Simulation summary

Ag1 Cs1 F6 Hf1 (P312) by vdW-DF-cx → computed smallest direct gap 3.520 eV
Cd1 In3 Mg2 Sc6 (C2/m) by r2SCAN → density of states within about 0.4 eV of the Fermi level 0.799 states/eV per atom